First-principles data

With MS-PBEl, we obtain for a neutral Ir vacancy (site 1 of 3) in RuIr5 [Cmmm] (36-atom cell) an electronic DOS in a window of about ±0.4 eV centered on the Fermi energy of 0.933 states/eV per atom. Calculations on AgBiSF2 [Cmcm] with r2SCAN+SOC yield a hole eff. mass (directional harmonic avg.) of 1.580 m_e. Calculations on MgBeHg4S6 [Cm] with PBEsol yield a mean atomic volume of 22.5 Å^3/atom. Calculations on AuCrTe2 (10-10) [R-3m] (6.8 Å thick film) with PBEsol yield an electronic DOS in a window of about ±0.2 eV centered on the Fermi energy of 0.424 states/eV per atom, an electron spin polarization in an energy window around EF of 52.42 % and a largest atomic spin magnetic moment of 3.503 μ_B. With LDA, we obtain for HfZrIr2Sb2 [P-42m] a heat of formation of -0.69 eV atom⁻¹. With AM05, we obtain for a neutral Cr vacancy (8-fold site) in Cr8Ru [I4/mmm] (27-atom cell) an electronic DOS in a window of about ±0.4 eV centered on the Fermi energy of 0.982 states/eV per atom. Calculations on Y2ZnAl [Fm-3m] with HSE06 yield a theoretical electronic band gap of 0.00 eV. With LDA, we obtain for the (11-20) surface of Ca2NH [R-3m] (14.1 Å film) an IP of 3.23 eV. Calculations on Al2In4N4SbP [Cm] with HISS yield a mean atomic volume of 17.2 Å^3/atom. With HSE06, we obtain for a neutral O interstitial in KHClI [Pm] (32-atom cell) a maximum change in position of a host atom of 1.317 Å. Calculations on neutral Zn_Te in CdZn3Se3Te [R3m] (simulation box of 32 atoms) with LC-ωPBE (remark: doubtful) yield a theoretical maximum bandgap in the neighbourhood of the Fermi energy of 5.170 eV. Calculations on ScTiP (001) [P4/nmm] (14.1 Å thick film) with HSEsol yield a theoretical electronic band gap of 0.00 eV. With r2SCAN, we obtain for Ta2MoSi2 [P4/mbm] a mean atomic volume of 15.2 Å^3/atom. Calculations on the (010) surface of Ta11Nb [Cmmm] (20.9 Å film) with optPBE-vdW yield a vacuum work function of 4.90 eV. With PET-OMat-S (machine-learned potential), we obtain for Si_C (site 5 of 6) in HfTaNbC3 [P3m1] (site fraction 1/24) a substitution energy of 2.53 eV. With LDA, we obtain for Ge_In in Cu2InAlTe4 [I-4] (site fraction 1/5) (remark: doubtful) a theoretical maximum bandgap in the neighbourhood of the Fermi energy of 0.407 eV. Calculations on Fe7Co [I4/mmm] with r2SCAN yield an electronic DOS in a window of about ±0.2 eV centered on the Fermi energy of 0.582 states/eV per atom, an electron spin polarization in an energy window around EF of -57.14 % and a largest atomic spin magnetic moment of 2.807 μ_B. With r2SCAN+D3(BJ)-ATM+SOC, we obtain for a neutral Mo-on-Hf antisite in ScHfMo4 [F-43m] (24-atom cell) an electronic DOS in a window of about ±0.4 eV centered on the Fermi energy of 0.654 states/eV per atom. With rVV10, we obtain for neutral Bi_Te (site 6 of 7) in Bi5SbSe2Te7 [P1] (30 atoms per supercell, pure elements as reference) an E_form of 1.20 eV. With vdW-DF2, we obtain for a (101)-oriented film of Mg5PdAg4 (t_film ≈ 13 Å, surface ∥ parent {510}_cubic, outermost Ag → Au) a vacuum work function of 4.10 eV. Calculations on Rh5Zn4Si (101) [P4/mmm] (11.6 Å thick film) with HISS yield a vacuum work function of 3.94 eV. With HSE06, we obtain for neutral Ag_La (next to 3 Ag and 4 Ni) in La2NiAg [P21/m] (simulation box of 32 atoms) an electronic DOS in a window of about ±0.4 eV centered on the Fermi energy of 0.675 states/eV per atom. With HSEsol, we obtain for a (100) film of SrZnAsF (about 8 Å thick, with P for the outermost As) an electron affinity χ of 2.21 eV. With PET-OMat-S (machine-learned potential), we obtain for Zr3Zn4In2 [C2/m] a softest optical mode frequency at q = 0 (negative if unstable) of 59.78 cm-1.